DFT results

platinum sesquisulfide [R-3m] by MS1 → average DOS within approximately ±0.4 eV of the Fermi level 0.215 states/eV per atom
Ge2BiGaTe5 [R3m], aluminum dopant on a germanium site (site 1 of 2), 12.5% Al by TASK → average DOS within approximately ±0.4 eV of the Fermi level 0.262 states/eV per atom
ScZr2PdCu2Al3 [Amm2], gold dopant on a palladium site, 1 in 4 by r2SCAN → average DOS within approximately ±0.4 eV of the Fermi level 0.570 states/eV per atom
Hf2Zr2C3 [P-1] by MVS → average DOS within approximately ±0.4 eV of the Fermi level 0.307 states/eV per atom
V3Pd4 [P6/mmm], neutral vacant palladium site (14-fold site), 28-atom cell by HSE06 → average DOS within approximately ±0.4 eV of the Fermi level 0.751 states/eV per atom
Ca3MgLa2Pt4 [C222] by HSE06 → average DOS within approximately ±0.4 eV of the Fermi level 0.466 states/eV per atom
Ca2CoNi3P4 [P-4m2], neutral Co vacancy, 40-atom cell by PBEsol → average DOS within approximately ±0.4 eV of the Fermi level 0.528 states/eV per atom, spin polarisation near the Fermi level -5.80 %, net spin magnetic moment per cell 2.321 Bohr magnetons, largest atomic spin magnetic moment 0.754 Bohr magnetons
Au3In [Pm-3m], neutral N interstitial, 32-atom cell by HSE06 → average DOS within approximately ±0.4 eV of the Fermi level 0.284 states/eV per atom